Relaxed structures from a DFT study of interstitial O near the interface of SiO2 on Si(111)

They can include metastable forms and reference structures, such as a clean host or a free molecule. Learned potentials proposed many of the starting structures, and made any amorphous part.

A periodic cell (H6O86Si182), relaxed in r2SCAN:
274
Lattice="11.5491 0 0 0 13.3358 0 -0.2515 0.7446 30.4363" pbc="T T T"
Si 7.599 0.183 0.641
Si 9.531 3.616 0.582
Si 11.438 0.261 0.68
Si 1.967 3.44 0.708
Si 0.02 6.88 0.719
Si 3.74 6.936 0.746
Si 1.85 10.265 0.708
Si 5.605 10.323 0.672
Si 9.581 10.255 0.659
Si 3.785 0.378 0.764
Si 5.67 3.591 0.806
Si 7.615 6.843 0.854
Si 7.586 9.159 1.341
Si 7.635 2.446 1.391
Si 11.464 2.494 1.411
Si 1.851 12.51 1.423
Si 1.889 5.702 1.476
Si 9.604 5.797 1.498
Si 11.486 9.122 1.466
Si 3.75 9.153 1.521
Si 5.666 12.506 1.503
Si 9.535 12.463 1.469
Si 5.649 5.809 1.569
Si 3.817 2.488 1.739
Si 7.609 9.148 3.746
Si 7.635 2.457 3.781
Si 11.469 2.48 3.798
Si 1.864 5.759 3.841
Si 9.579 5.791 3.847
Si 11.47 9.128 3.821
Si 1.844 12.486 3.8
Si 9.539 12.469 3.824
Si 5.674 5.809 3.903
Si 3.768 9.144 3.864
Si 5.682 12.483 3.857
Si 3.784 2.475 4.03
Si 9.549 1.359 4.6
Si 7.63 4.684 4.594
Si 11.482 4.678 4.644
Si 1.841 8.002 4.602
Si 5.704 8.046 4.627
Si 9.527 8.033 4.59
Si 3.752 11.372 4.634
Si 7.612 11.351 4.601
Si 11.47 11.359 4.595
Si 1.817 1.351 4.651
Si 5.733 1.352 4.67
Si 3.769 4.706 4.721
Si 1.824 1.347 7.01
Si 5.718 1.348 7.014
Si 9.544 1.357 6.966
Si 3.772 4.699 7.049
Si 7.63 4.693 6.956
Si 11.478 4.686 6.994
Si 1.845 8.012 6.96
Si 5.704 8.04 6.986
Si 9.537 8.03 6.963
Si 7.621 11.349 6.965
Si 3.76 11.365 6.994
Si 11.465 11.358 6.957
Si 1.827 10.234 7.747
Si 3.768 0.25 7.787
Si 7.633 0.228 7.773
Si 11.446 0.232 7.781
Si 1.839 3.574 7.792
Si 5.717 3.581 7.765
Si 9.542 3.58 7.753
Si 3.772 6.929 7.778
Si 7.618 6.914 7.768
Si 11.466 6.918 7.756
Si 9.546 10.249 7.764
Si 5.692 10.259 7.775
Si 1.843 3.579 10.139
Si 5.727 3.58 10.109
Si 9.543 3.586 10.104
Si -0.072 6.92 10.119
Si 3.772 6.917 10.128
Si 7.619 6.92 10.136
Si 1.82 10.227 10.102
Si 5.694 10.256 10.136
Si 9.549 10.254 10.132
Si 7.622 13.564 10.127
Si 11.44 13.567 10.14
Si 3.767 0.249 10.154
Si 3.794 2.498 10.89
Si 7.64 2.45 10.898
Si 11.449 2.466 10.889
Si 1.849 5.803 10.921
Si 5.688 5.791 10.912
Si 9.553 5.811 10.894
Si 3.753 9.141 10.886
Si 11.452 9.127 10.949
Si 7.626 9.151 10.919
Si 1.823 12.443 10.883
Si 5.695 12.471 10.945
Si 9.517 12.463 10.966
Si -0.093 2.467 13.232
Si 3.812 2.525 13.235
Si 9.57 5.815 13.244
Si 3.745 9.137 13.227
Si 1.81 12.427 13.229
Si 7.658 2.445 13.25
Si 1.858 5.801 13.286
Si 5.686 5.779 13.272
Si -0.11 9.12 13.329
Si 7.632 9.157 13.281
Si 5.689 12.473 13.316
Si 9.49 12.473 13.341
Si 1.877 1.355 13.835
Si 5.687 8.03 13.938
Si 5.707 1.392 14.039
Si -0.073 4.678 14.039
Si 7.656 4.676 13.961
Si 3.74 11.343 14.03
Si 9.568 1.368 14.135
Si 1.848 8.019 14.075
Si 9.502 8.001 14.139
Si 11.409 11.357 14.083
Si 3.76 4.714 14.17
Si 7.577 11.343 14.199
Si 1.925 1.336 16.115
Si 5.685 8.032 16.248
Si 7.693 4.643 16.282
Si 5.707 1.411 16.386
Si -0.046 4.676 16.392
Si 1.851 8.015 16.437
Si 3.694 11.33 16.376
Si 11.342 11.351 16.446
Si 9.608 1.382 16.535
Si 9.468 7.94 16.536
Si 3.765 4.726 16.605
Si 7.529 11.326 16.624
Si 3.787 13.572 17.031
Si 1.819 3.444 17.137
Si 1.718 10.256 17.129
Si 0.085 13.606 17.086
Si 5.782 3.649 17.181
Si 7.446 6.792 17.156
Si -0.073 6.883 17.191
Si 5.528 10.153 17.242
Si 7.6 13.639 17.191
Si 9.6 3.638 17.294
Si 3.846 7.035 17.284
Si 9.457 10.147 17.349
H 3.728 13.602 18.511
O 0.632 13.771 18.648
O 1.583 2.994 18.724
O 6.939 6.505 18.722
O 7.421 0.555 18.816
O 6.078 3.931 18.793
O 1.525 10.301 18.76
O 9.698 3.818 18.946
O 4.171 7.409 18.883
O 5.191 9.863 18.851
O 9.48 9.909 18.999
Si 1.272 1.63 19.543
Si 0.156 6.722 19.515
Si 6.55 5.223 19.663
H 1.256 5.786 19.845
Si 4.5 8.726 19.805
O 10.302 6.128 20.145
O 0.537 8.207 20.093
Si 1.545 9.479 20.147
O 7.949 11.691 20.095
Si 8.052 13.296 20.163
O 2.613 1.125 20.291
Si 9.487 4.722 20.294
O 9.597 13.734 20.288
O 3.079 9.116 20.449
Si 8.858 10.393 20.415
O 7.896 4.906 20.489
O 0.166 1.908 20.684
O 5.329 5.501 20.698
O 5.462 8.597 21.114
O 7.92 9.309 21.158
O 1.097 10.479 21.315
Si 10.733 0.81 21.354
O 10.03 10.746 21.449
O 7.277 13.856 21.433
O 4.841 1.491 21.576
Si 3.238 1.524 21.721
O 9.959 4.009 21.651
O 0.007 12.836 21.788
Si 6.56 9.357 22.043
Si -0.109 11.247 22.027
O 2.749 3.015 22.137
Si 5.213 5.67 22.299
Si 6.139 1.038 22.416
O 6.217 10.888 22.477
O 10.133 1.579 22.642
O 1.374 6.883 22.562
O 6.651 6.299 22.722
O 3.931 6.568 22.757
Si 10.432 3.149 22.921
H 0.509 7.091 22.923
O 2.724 13.835 22.876
O 5.141 4.268 23.098
O 0.42 3.468 23.205
O 6.761 2.253 23.274
O 5.704 13.231 23.449
Si 1.988 3.446 23.508
O 6.696 8.69 23.524
Si 2.536 6.418 23.592
O -0.04 10.917 23.593
Si 6.046 11.719 23.862
O 2.435 4.877 24.041
Si 6.856 7.174 24.049
Si 6.075 3.439 24.113
O 9.676 3.495 24.303
O 9.22 6 24.294
Si 2.271 0.773 24.418
O 0.737 13.67 24.626
O 2.345 2.368 24.662
O 4.808 11.19 24.743
O 7.247 4.336 24.77
O 8.356 7.082 24.765
O 7.36 11.732 24.827
O 2.299 10.923 24.928
H 9.856 13.096 24.856
O 2.359 7.213 25
Si 0.714 10.639 24.984
Si 8.806 4.59 25.07
O 5.69 6.722 25.093
O 5.144 2.871 25.306
O 0.559 9.083 25.328
O 3.259 13.311 25.415
Si 3.534 11.722 25.577
Si 11.11 13.12 25.603
Si 1.452 7.98 26.093
O 0.048 11.632 26.074
Si 7.555 11.958 26.422
O 9.092 4.603 26.654
Si 5.678 6.286 26.662
O 7.537 13.526 26.823
O 10.928 0.717 26.899
Si 5.116 3.24 26.885
O 0.339 7.137 26.941
O 8.952 11.276 26.877
O 5.77 4.716 27.012
O 6.984 7.032 27.195
O 2.451 8.624 27.195
O 6.372 11.237 27.227
O 3.773 11.446 27.156
O 4.306 6.775 27.331
O 3.644 3.251 27.522
O 5.96 2.135 27.692
O 10.633 9.367 27.813
O 1.57 1.746 27.923
O 8.531 2.364 27.871
O 10.96 3.176 27.898
Si 7.321 1.322 27.957
Si 9.429 3.691 27.951
Si 3.73 8.098 28.035
O 4.889 9.218 28.012
Si 5.027 10.825 27.979
Si -0.03 1.661 28.051
O 9.453 7.04 28.051
Si 10.895 7.771 28.06
Si 9.309 10.266 28.087
Si 7.962 7.62 28.294
O 8.066 9.233 28.261
Si 2.714 2.608 28.667
O 9.185 4.452 29.359
O 9.459 11.118 29.449
O 7.28 14.022 29.44
O 11.088 1.018 29.47
O -0.01 7.564 29.522
O 3.333 7.735 29.545
O 5.085 11.345 29.499
O 3.544 1.56 29.597
O 2.033 3.804 29.551
O 7.301 7.203 29.691
H 1.625 10.963 29.652
H 5.256 4.349 29.76

A periodic cell (H6O86Si182), relaxed in r2SCAN:
274
Lattice="11.5491 0 0 0 13.3358 0 -0.2515 0.7446 30.4363" pbc="T T T"
Si 7.599 0.165 0.626
Si 9.534 3.594 0.614
Si 9.579 10.239 0.643
Si 11.444 0.224 0.702
Si 1.97 3.417 0.705
Si 0.046 6.874 0.736
Si 3.768 6.898 0.726
Si 1.853 10.252 0.706
Si 5.608 10.307 0.659
Si 3.792 0.361 0.775
Si 5.677 3.575 0.815
Si 7.619 6.829 0.874
Si 7.588 9.147 1.341
Si 7.635 2.423 1.403
Si 11.47 2.468 1.415
Si 1.861 12.491 1.442
Si 1.908 5.682 1.475
Si 9.619 5.788 1.499
Si 3.754 9.125 1.493
Si 11.486 9.118 1.467
Si 9.529 12.443 1.47
Si 5.672 12.487 1.502
Si 5.661 5.788 1.594
Si 3.821 2.474 1.743
Si 7.61 9.143 3.746
Si 7.633 2.446 3.789
Si 11.472 2.468 3.8
Si 1.872 5.75 3.84
Si 9.585 5.787 3.849
Si 3.77 9.131 3.845
Si 11.469 9.126 3.822
Si 1.849 12.477 3.813
Si 9.535 12.46 3.825
Si 5.679 5.799 3.921
Si 5.684 12.475 3.856
Si 3.785 2.469 4.034
Si 9.55 1.351 4.601
Si 7.636 4.676 4.599
Si 11.487 4.67 4.642
Si 1.843 7.997 4.595
Si 5.704 8.043 4.626
Si 9.528 8.029 4.591
Si 7.611 11.345 4.605
Si 3.756 11.358 4.631
Si 11.469 11.356 4.599
Si 1.819 1.344 4.657
Si 5.73 1.344 4.674
Si 3.771 4.698 4.73
Si 1.823 1.349 7.015
Si 5.714 1.35 7.017
Si 9.543 1.359 6.966
Si 7.631 4.694 6.96
Si 11.478 4.688 6.992
Si 1.843 8.015 6.954
Si 5.702 8.045 6.985
Si 9.535 8.033 6.964
Si 3.76 11.364 6.991
Si 7.619 11.353 6.968
Si 11.462 11.362 6.959
Si 3.77 4.7 7.056
Si 1.825 10.238 7.744
Si 7.631 0.233 7.773
Si 11.443 0.237 7.783
Si 3.766 0.25 7.788
Si 1.837 3.577 7.797
Si 5.715 3.583 7.768
Si 9.542 3.582 7.755
Si 3.77 6.933 7.776
Si 7.615 6.919 7.768
Si 11.464 6.921 7.753
Si 5.691 10.264 7.778
Si 9.542 10.253 7.764
Si 1.838 3.589 10.143
Si 5.72 3.591 10.111
Si 9.538 3.597 10.105
Si -0.077 6.931 10.116
Si 3.768 6.93 10.124
Si 7.612 6.932 10.136
Si 1.816 10.241 10.098
Si 5.691 10.272 10.136
Si 9.543 10.267 10.13
Si 7.617 13.579 10.126
Si 11.434 13.581 10.141
Si 3.763 0.26 10.156
Si 3.788 2.509 10.896
Si 7.632 2.464 10.901
Si 11.443 2.48 10.895
Si 1.845 5.816 10.917
Si 5.681 5.803 10.913
Si 9.547 5.823 10.891
Si 11.447 9.141 10.941
Si 3.749 9.156 10.879
Si 7.62 9.166 10.918
Si 1.816 12.457 10.881
Si 5.693 12.488 10.948
Si 9.51 12.478 10.964
Si -0.103 2.49 13.238
Si 3.801 2.544 13.242
Si 9.56 5.833 13.242
Si 3.741 9.162 13.218
Si 1.797 12.451 13.225
Si 7.644 2.469 13.254
Si 1.852 5.824 13.279
Si 5.675 5.799 13.272
Si 11.432 9.142 13.318
Si 7.624 9.182 13.279
Si 5.685 12.501 13.32
Si 9.479 12.496 13.339
Si 1.866 1.376 13.844
Si 5.679 8.052 13.934
Si -0.078 4.706 14.037
Si 7.644 4.699 13.967
Si 3.733 11.371 14.014
Si 5.697 1.419 14.058
Si 9.553 1.393 14.134
Si 1.843 8.046 14.057
Si 9.495 8.023 14.122
Si 11.396 11.379 14.076
Si 3.748 4.736 14.173
Si 7.57 11.368 14.206
Si 1.904 1.361 16.127
Si 5.677 8.063 16.243
Si 7.675 4.678 16.291
Si 5.691 1.454 16.412
Si -0.049 4.721 16.389
Si 1.85 8.06 16.413
Si 3.687 11.372 16.353
Si 11.324 11.38 16.438
Si 9.584 1.423 16.532
Si 9.464 7.968 16.512
Si 3.743 4.757 16.61
Si 7.525 11.362 16.636
Si 3.771 13.603 17.04
Si 1.797 3.469 17.149
Si 1.714 10.301 17.101
Si 0.049 13.636 17.079
Si 5.762 3.7 17.206
Si 7.445 6.834 17.151
Si -0.068 6.938 17.176
Si 5.514 10.193 17.221
Si 7.583 13.68 17.213
Si 9.596 3.686 17.282
Si 3.831 7.071 17.273
Si 9.448 10.16 17.347
H 3.705 13.607 18.519
O 0.546 0.468 18.655
O 1.54 3.011 18.732
O 6.952 6.57 18.725
O 1.53 10.357 18.731
O 7.419 0.598 18.841
O 6.032 4.02 18.817
O 5.153 9.915 18.826
O 9.719 3.889 18.929
O 4.14 7.456 18.874
O 9.48 9.862 18.992
Si 1.205 1.651 19.55
Si 0.136 6.829 19.505
Si 6.552 5.301 19.679
Si 4.464 8.781 19.781
H 1.217 5.884 19.873
O 8.005 11.699 20.008
O 10.254 6.252 20.083
O 0.509 8.309 20.111
Si 1.531 9.575 20.138
Si 8.045 13.3 20.175
O 2.534 1.105 20.284
Si 9.498 4.815 20.257
O 3.056 9.179 20.447
Si 8.882 10.402 20.398
O 9.555 13.817 20.373
O 7.907 4.944 20.476
O 0.131 1.948 20.712
O 5.383 5.63 20.751
O 5.447 8.667 21.076
O 7.92 9.369 21.199
O 1.107 10.632 21.269
Si 10.68 0.906 21.443
O 10.049 10.773 21.423
O 4.803 1.316 21.468
O 7.236 13.716 21.475
O 10.035 4.158 21.613
Si 3.219 1.462 21.693
O -0.093 12.915 21.922
Si 6.514 9.474 21.982
Si -0.12 11.308 22.043
O 2.881 2.984 22.142
Si 6.074 0.962 22.387
Si 5.339 5.813 22.359
O 6.137 11.013 22.37
O 1.48 6.903 22.556
O 10.119 1.764 22.699
O 6.779 6.486 22.712
O 4.04 6.669 22.839
Si 10.514 3.333 22.901
H 0.635 7.187 22.912
O 2.679 13.813 22.871
O 0.534 3.544 23.088
O 5.31 4.399 23.133
O 6.658 2.231 23.164
Si 2.078 3.458 23.474
O 5.641 13.25 23.517
Si 2.625 6.436 23.607
O 6.433 8.935 23.572
O -0.033 10.868 23.581
Si 6.006 11.721 23.843
O 2.569 4.876 24.002
Si 6.082 3.386 24.109
Si 7.243 6.881 24.206
O 7.691 8.466 24.169
O 9.873 3.87 24.271
Si 2.252 0.77 24.418
O 2.325 2.366 24.645
O 8.618 6.178 24.689
O 4.785 11.166 24.729
O 0.722 13.667 24.651
O 7.34 11.709 24.785
O 7.356 3.961 24.896
O 2.288 10.914 24.931
H 9.846 13.083 24.86
O 2.368 7.178 25.029
Si 0.709 10.613 24.985
O 5.934 6.472 25.094
Si 8.788 4.633 25.157
O 5.061 2.884 25.262
O 0.577 9.058 25.345
O 3.244 13.304 25.411
Si 3.524 11.714 25.572
Si 11.096 13.099 25.614
Si 1.469 7.955 26.115
O 0.029 11.605 26.066
Si 7.562 11.918 26.382
O 9.182 4.589 26.715
Si 5.775 6.184 26.682
O 8.948 11.211 26.835
O 7.596 13.48 26.807
O 10.913 0.679 26.922
Si 5.102 3.177 26.86
O 0.348 7.12 26.962
O 5.801 4.625 27.081
O 3.774 11.429 27.15
O 4.395 6.773 27.243
O 7.084 6.936 27.21
O 2.483 8.576 27.217
O 6.372 11.225 27.2
O 3.638 3.205 27.519
O 5.932 2.019 27.605
O 10.641 9.349 27.821
Si 7.321 1.276 27.928
O 1.573 1.693 27.939
O 8.498 2.357 27.87
O 10.961 3.11 27.983
Si 9.44 3.649 27.997
Si 3.791 8.051 28.012
O 4.914 9.204 28.012
Si 5.035 10.812 27.965
Si -0.025 1.596 28.085
Si 10.928 7.763 28.097
Si 9.305 10.238 28.073
O 9.496 7.018 28.153
Si 7.993 7.585 28.336
O 8.071 9.196 28.259
Si 2.715 2.57 28.671
O 9.177 4.416 29.396
O 9.441 11.105 29.43
O 7.269 14.004 29.426
O 11.107 0.926 29.493
O 0.063 7.587 29.543
O 3.429 7.629 29.518
O 5.102 11.337 29.485
O 3.553 1.534 29.607
O 2.035 3.772 29.55
H 1.613 10.969 29.649
O 7.277 7.191 29.71
H 5.263 4.341 29.769

A periodic cell (H6O86Si182, charge -1, net moment 1 μB), relaxed in r2SCAN:
274
Lattice="11.5491 0 0 0 13.3358 0 -0.2515 0.7446 30.4363" pbc="T T T"
Si 9.536 3.624 0.546
Si 7.602 0.194 0.644
Si 5.589 10.329 0.649
Si 11.432 0.28 0.68
Si 1.941 3.449 0.739
Si 0.016 6.891 0.716
Si 3.746 6.924 0.712
Si 1.842 10.272 0.706
Si 9.581 10.262 0.654
Si 3.768 0.386 0.779
Si 5.662 3.596 0.807
Si 7.609 6.846 0.823
Si 7.578 9.166 1.315
Si 7.638 2.461 1.377
Si 11.445 2.503 1.435
Si 1.838 12.515 1.43
Si 1.887 5.718 1.473
Si 9.598 5.804 1.477
Si 3.744 9.146 1.497
Si 11.481 9.131 1.47
Si 5.661 12.513 1.49
Si 9.535 12.47 1.47
Si 5.651 5.815 1.566
Si 3.81 2.499 1.747
Si 7.609 9.16 3.726
Si 7.64 2.473 3.771
Si 11.464 2.493 3.811
Si 1.867 5.776 3.838
Si 9.579 5.804 3.831
Si 11.471 9.14 3.824
Si 3.768 9.151 3.846
Si 1.84 12.497 3.804
Si 5.683 12.495 3.845
Si 9.543 12.48 3.824
Si 5.679 5.822 3.898
Si 3.786 2.489 4.035
Si 9.547 1.37 4.605
Si 7.634 4.697 4.592
Si 11.483 4.697 4.64
Si 1.844 8.017 4.602
Si 9.525 8.044 4.582
Si 5.707 8.061 4.617
Si 3.754 11.381 4.625
Si 7.613 11.361 4.591
Si 11.47 11.371 4.604
Si 1.818 1.363 4.654
Si 5.738 1.366 4.663
Si 3.772 4.722 4.719
Si 1.83 1.363 7.011
Si 5.727 1.367 7.009
Si 9.549 1.374 6.968
Si 3.778 4.719 7.046
Si 7.637 4.711 6.954
Si 11.483 4.707 6.989
Si 1.852 8.032 6.959
Si 9.54 8.046 6.958
Si 5.71 8.058 6.977
Si 3.767 11.38 6.987
Si 7.627 11.365 6.957
Si 11.47 11.374 6.964
Si 7.639 0.244 7.77
Si 11.452 0.249 7.786
Si 3.777 0.268 7.783
Si 1.845 3.593 7.787
Si 5.723 3.6 7.765
Si 9.55 3.599 7.752
Si 3.781 6.949 7.775
Si 7.622 6.933 7.769
Si 11.473 6.938 7.754
Si 1.836 10.253 7.752
Si 5.7 10.276 7.77
Si 9.549 10.264 7.765
Si 7.635 0.249 10.123
Si 11.452 0.252 10.146
Si 1.853 3.602 10.134
Si 5.733 3.605 10.111
Si 9.555 3.609 10.102
Si -0.059 6.943 10.117
Si 3.785 6.941 10.123
Si 7.626 6.942 10.139
Si 1.834 10.25 10.109
Si 5.707 10.277 10.129
Si 9.556 10.272 10.135
Si 3.782 0.273 10.15
Si -0.087 2.49 10.892
Si 3.8 2.523 10.895
Si 7.649 2.473 10.89
Si 1.865 5.825 10.917
Si 5.694 5.816 10.921
Si 9.565 5.836 10.889
Si 3.77 9.164 10.888
Si 7.633 9.171 10.93
Si 1.842 12.469 10.886
Si 5.71 12.491 10.938
Si -0.086 9.148 10.951
Si 9.528 12.483 10.969
Si -0.077 2.497 13.235
Si 7.668 2.474 13.238
Si 3.818 2.556 13.242
Si 9.586 5.846 13.238
Si 3.769 9.164 13.229
Si 1.839 12.457 13.231
Si 1.884 5.827 13.281
Si 5.692 5.809 13.285
Si -0.096 9.143 13.331
Si 7.641 9.182 13.296
Si 5.713 12.495 13.305
Si 9.505 12.494 13.345
Si 1.889 1.382 13.857
Si 7.67 4.708 13.945
Si 5.718 1.415 14.019
Si -0.051 4.715 14.03
Si 5.699 8.056 13.975
Si 3.772 11.37 14.035
Si 9.577 1.397 14.122
Si 1.871 8.047 14.063
Si 9.513 8.025 14.149
Si -0.11 11.386 14.069
Si 3.772 4.74 14.203
Si 7.59 11.369 14.216
Si 1.933 1.365 16.143
Si 7.701 4.677 16.259
Si 5.696 8.059 16.296
Si 5.714 1.433 16.358
Si -0.016 4.735 16.377
Si 1.887 8.052 16.417
Si 3.748 11.356 16.382
Si 11.39 11.385 16.422
Si 9.609 1.426 16.514
Si 9.477 7.969 16.547
Si 7.55 11.357 16.648
Si 3.775 4.753 16.658
Si 3.805 13.598 17.035
Si 1.774 10.29 17.108
Si 0.069 13.642 17.08
Si 1.81 3.472 17.17
Si 5.808 3.655 17.166
Si 9.625 3.694 17.248
Si 7.451 6.803 17.186
Si -0.037 6.949 17.179
Si 7.605 13.681 17.184
Si 3.852 7.074 17.344
Si 5.556 10.17 17.316
Si 9.512 10.198 17.313
H 3.771 13.633 18.514
O 0.529 0.479 18.663
O 1.494 3.018 18.742
O 6.915 6.457 18.726
O 1.66 10.322 18.736
O 7.411 0.642 18.795
O 6.172 3.864 18.766
O 9.756 3.919 18.883
O 4.117 7.464 18.94
O 5.207 9.871 18.91
O 9.637 10.028 18.948
Si 0.173 6.836 19.51
Si 1.192 1.651 19.57
Si 6.571 5.161 19.676
H 1.206 5.839 19.873
Si 4.548 8.736 19.914
O 10.251 6.297 20.028
O 8.035 11.772 19.975
O 0.617 8.291 20.116
Si 8.04 13.365 20.143
O 2.559 1.12 20.242
Si 9.542 4.837 20.222
Si 1.61 9.584 20.171
O 9.538 0.586 20.329
Si 8.852 10.415 20.328
O 7.95 4.889 20.474
O 3.136 9.226 20.559
O 5.307 5.337 20.672
O 0.164 1.915 20.777
O 7.836 9.296 20.794
O 5.54 8.451 21.148
O 1.041 10.672 21.21
O 7.218 13.835 21.415
Si 10.62 0.941 21.47
O 4.772 1.381 21.537
O 10.207 4.188 21.521
O 9.957 10.716 21.464
Si 3.177 1.468 21.689
Si 11.346 11.287 22.026
O 11.308 12.905 21.965
O 2.719 2.958 22.144
Si 6.795 9.047 22.104
Si 5.201 5.498 22.292
Si 6.017 0.84 22.403
O 1.351 6.724 22.603
O 6.544 10.613 22.576
O 10.004 1.837 22.679
O 6.63 6.097 22.667
O 3.906 6.392 22.724
O 2.634 13.759 22.812
Si 10.447 3.399 22.903
H 0.537 7.056 22.989
O 7.952 8.203 23.013
O 5.145 4.066 23.053
O 5.56 12.886 23.221
O 0.439 3.416 23.304
O 6.537 1.926 23.459
Si 2.01 3.368 23.552
Si 2.553 6.299 23.614
O -0.029 10.834 23.556
O 6.079 8.45 23.734
Si 6.099 11.498 23.832
Si 6.975 7.026 23.959
O 9.712 4.14 24.113
O 2.478 4.775 24.129
Si 5.991 3.261 24.165
Si 2.288 0.669 24.385
O 2.384 2.253 24.662
O 8.324 6.362 24.709
O 4.857 10.99 24.743
O 0.764 13.583 24.665
O 7.271 3.954 24.823
Si 0.724 10.565 24.946
O 2.309 10.841 24.881
O 7.345 11.778 24.853
H 9.874 13.05 24.867
O 5.795 6.372 25.04
O 2.37 7.139 24.999
Si 8.604 4.816 25.065
O 0.575 9.011 25.306
O 3.337 13.193 25.306
O 5.001 2.909 25.395
Si 3.58 11.601 25.509
Si 11.124 13.04 25.621
Si 1.475 7.923 26.084
O 0.051 11.539 26.054
Si 7.549 11.975 26.438
O 9.082 4.66 26.618
Si 5.74 6.207 26.621
O 7.551 13.538 26.847
O 8.951 11.287 26.887
O 10.949 13.958 26.932
Si 5.103 3.255 26.965
O 0.349 7.115 26.957
O 6.988 7.08 27.145
O 3.773 11.38 27.11
O 5.858 4.675 27.158
O 2.484 8.572 27.178
O 4.36 6.744 27.269
O 6.38 11.249 27.262
O 3.636 3.331 27.623
O 5.887 2.072 27.733
O 10.915 3.144 27.797
O 10.637 9.366 27.799
O 1.556 1.771 27.91
O 8.455 2.428 27.853
Si 9.405 3.721 27.882
Si 7.296 1.337 27.962
Si -0.044 1.654 28.024
Si 3.778 8.044 27.997
O 4.912 9.191 28.028
Si 5.021 10.799 27.964
O 9.451 7.051 28.059
Si 10.897 7.771 28.054
Si 9.318 10.271 28.084
Si 7.952 7.63 28.269
O 8.075 9.244 28.285
Si 2.675 2.63 28.693
O 9.237 4.455 29.33
O 9.489 11.122 29.45
O 11.081 1.071 29.476
O -0.008 7.584 29.523
O 3.375 7.666 29.512
O 5.037 11.343 29.485
O 7.313 14.034 29.45
O 3.492 1.566 29.619
O 1.959 3.8 29.585
H 1.605 10.981 29.65
O 7.284 7.195 29.665
H 5.24 4.36 29.765
